DFT results

Task: estimate the DFT-r2SCAN result for MnP-type NiSi with P substituted on Ni sites at the (111) twin boundary (substituted for the most compressed Ni atom, one solute atom per 1.14 nm² of grain boundary) (remark: not checked against measurements).
Answer: segregation energy from substitutional solution in the NiSi bulk (negative when the solute is bound) -0.25 eV

Q: What does r2SCAN+rVV10 give for arsenic substituted on an Si site at the coincidence interface of Pnma NiSi(010) with bilayer graphene (one solute per 1.13 nm² of interface, 4:21 surface-cell match, rotation angle 12.6°, graphene under 2.4% and 1% in-plane strain) (remark: not checked against measurements; an idealized interface, with no sites tried inside the graphene)?
A: The solute segregation energy to the energetically preferred site from a substitutional site in bulk NiSi (negative if bound) is -1.32 eV.